First-principles data

Crystal, Space group, Theory, Result
Mg3PdAg, Cmcm, DFT-r2SCAN, number of 4d electrons per palladium atom in filled states 9.7; centroid of the occupied Pd 4d PDOS (EF = 0) -3.08 eV; number of 4d electrons per silver atom in filled states 9.9; centroid of the occupied Ag 4d PDOS (EF = 0) -5.54 eV
Sr2PtAg3Sn4, "P-4m2, tetragonal", DFT-r2SCAN, number of 5p electrons per tin atom in filled states 3.2; centroid of the occupied Sn 5p PDOS (EF = 0) -2.73 eV
Ca6PoSe5, "C2/m, monoclinic", r²SCAN+rVV10, number of 6p electrons per polonium atom in filled states 5.4; normalized first moment of the occupied Po 6p projected density of states about the VBM -1.18 eV; number of 4p electrons per selenium atom in filled states 5.4; normalized first moment of the occupied Se 4p projected density of states about the VBM -1.88 eV
Hg(OH)F, P212121, DFT-r2SCAN, number of 2p electrons per fluorine atom in filled states 5.7; normalized first moment of the occupied F 2p projected density of states about the VBM -2.50 eV
YHf5, "P-62m, hexagonal", DFT-r2SCAN, number of 4d electrons per yttrium atom in filled states 2.3; centroid of the occupied Y 4d PDOS (EF = 0) -1.65 eV; number of 5d electrons per hafnium atom in filled states 3.0; centroid of the occupied Hf 5d PDOS (EF = 0) -1.47 eV
LaPdSn2, "Cmcm, orthorhombic", DFT-r2SCAN, number of 5d electrons per lanthanum atom in filled states 2.1; centroid of the occupied La 5d PDOS (EF = 0) -2.15 eV; number of 4f electrons per lanthanum atom in filled states 0.2; centroid of the occupied La 4f PDOS (EF = 0) -1.51 eV; number of 4d electrons per palladium atom in filled states 9.3; centroid of the occupied Pd 4d PDOS (EF = 0) -3.60 eV
Pt6CuSn, "Fm-3m, cubic", DFT-r2SCAN, number of 5p electrons per tin atom in filled states 2.5; centroid of the occupied Sn 5p PDOS (EF = 0) -5.47 eV
Rb2NaRhF6, "Fm-3m, cubic", DFT-r2SCAN, number of 4p electrons per rubidium atom in filled states 6.0; normalized first moment of the occupied Rb 4p projected density of states about the VBM -9.24 eV; number of 4d electrons per rhodium atom in filled states 7.1; normalized first moment of the occupied Rh 4d projected density of states about the VBM -1.82 eV; number of 2p electrons per fluorine atom in filled states 5.7; normalized first moment of the occupied F 2p projected density of states about the VBM -3.97 eV
Zr2Se3S3, Pm, r²SCAN+rVV10, number of 4d electrons per zirconium atom in filled states 2.8; number of 4p electrons per selenium atom in filled states 4.4; normalized first moment of the occupied Se 4p projected density of states about the VBM -2.75 eV; number of 3p electrons per sulfur atom in filled states 4.3; normalized first moment of the occupied S 3p projected density of states about the VBM -3.64 eV
Cu(O2)F2, "C2/m, monoclinic", r²SCAN+rVV10, number of 3d electrons per copper atom in filled states 9.1; normalized first moment of the occupied Cu 3d projected density of states about the VBM -2.17 eV; number of 2p electrons per oxygen atom in filled states 3.7; normalized first moment of the occupied O 2p projected density of states about the VBM -4.69 eV; number of 2p electrons per fluorine atom in filled states 5.7; normalized first moment of the occupied F 2p projected density of states about the VBM -4.45 eV
La2Pt2Sn, "P4/mbm, tetragonal", DFT-r2SCAN, number of 5s electrons per tin atom in filled states 1.5; centroid of the occupied Sn 5s PDOS (EF = 0) -7.28 eV; number of 5p electrons per tin atom in filled states 2.7; centroid of the occupied Sn 5p PDOS (EF = 0) -2.37 eV
Cs2PdAuBr6, "I4/mmm, tetragonal", r²SCAN+rVV10, number of 4p electrons per bromine atom in filled states 5.4; centroid of the occupied Br 4p PDOS (EF = 0) -2.55 eV